{"formula": "gas-phase dissociation SeMe(iPr)⁺ → SeMe + iPr⁺", "xc": "ωB97M-V//ωB97X-D3(BJ)", "remark": "not checked against measurements", "dissociation energy at 0 K [eV]": 1.70}
{"formula": "α-cristobalite SiO2(101) with 4.9 single silanols per nm²", "case": "reaction O-H* + SiH(NMe2)3 → O-SiH(NMe2)2* + HNMe2 (first ligand exchange), 1.63 nm² cell", "xc": "r2SCAN+rVV10", "length of the new Si-O bond in the product [Å]": 1.64}